Computed values

1. the sublimation 1/2 Zn2(C9H18NO)2(Et)2(s) → ZnC11H23NO(g) (C9H18NO has SMILES CC1(C)CCCC(C)(C)N1[O-]), molecular crystal, space group P-1, 1 formula unit per primitive cell, an ordered model of a disordered crystal: rev-vdW-DF2 (remark: this method missed its lab check on differences between like compounds; probably too high, as the crystal has no thermal expansion or disorder) molar entropy of sublimation at T = 298 K and p = 1 bar 215 J/(mol K)